## tetragonal SrTh₂Te₅ (I4/mcm)
r²SCAN+rVV10 results
average sound velocity v_m: 1.91 km/s
maximum speed of sound in any direction: 3.63 km/s
slowest speed of sound in any crystal direction: 1.53 km/s
characteristic acoustic impedance of the polycrystalline material: 23.5 MRayl
minimum lattice thermal conductivity at room temperature (Cahill model): 0.35 W/m-K

## trigonal LaSnSbO₆ (P312)
Boltzmann equation in r²SCAN results
coherence fraction κ_C/(κ_P + κ_C) at room temperature from r2SCAN BTE calculations: 2.16 %
anisotropy factor κ_lat(max)/κ_lat(min) at room temperature from the BTE with the r2SCAN meta-GGA: 1.48
minimum principal component of κ_ph(300 K) from the BTE at the r²SCAN level: 6.38 W/m-K
r2SCAN BTE mode-averaged phonon linewidth normalized by frequency at room temperature: 1.04 %
average κ_L (r2SCAN, 300 K): 8.4 W/m-K

## tetragonal Li₃NiFe₄O₈ (P4̄m2)
r²SCAN+U results
largest atomic magnetic moment: 3.95 μB
μ_0M: 0.00 T
energy change from FM to the most stable non-FM ordering: -103 meV per magnetic atom

## Co4GaGe3 (R3), (21-31) surface
r2SCAN results
surface energy: 1.50 J m-2

## tetragonal MgHg₂CdS₄ (I4̄2m)
strained cells' stresses (r²SCAN+rVV10) results
longitudinal modulus M passed to AMSET: 82 GPa

## monoclinic Zr₂O(AsO₄)₂ (C2/m)
GLLB-SC results
computed offset of the lowest direct bandgap above the fundamental bandgap with the GLLB-SC functional: 0.04 eV

## monoclinic K₄IrO₄ (C2/m)
r2SCAN results
density: 4.02 g cm⁻³
E_compound − E_competing phases: -93 meV atom⁻¹
E_coh per atom: 3.83 eV per atom

## monoclinic Ti₃SnO₈ (P2)
r²SCAN with the gap of HSE06, with independent particles results
maximum principal long-wavelength index of refraction: 2.33
single-oscillator energy E_0: 7.1 eV

## tetragonal Y₂ReO₅ (P4/n)
r2SCAN results
shear modulus: 70 GPa
E-modulus: 181 GPa

## tetragonal Nb₅Cu₄Si₄ (I4/m)
r2SCAN results
spectral width of the hyperbolic region: 0.00 eV
chroma √(a*² + b*²): 2
L* value: 76
redness (a*): 1
CIE 1976 colour parameter b*: 2
smallest principal plasma frequency ħω_p: 2.38 eV

## monoclinic Y₂ZrO₅ (C2/c)
r2SCAN results
shear modulus: 53 GPa
E-modulus: 142 GPa

## monoclinic InGaSnO₅ (P2/m), (102̄) surface
r2SCAN results
ionisation energy: 7.42 eV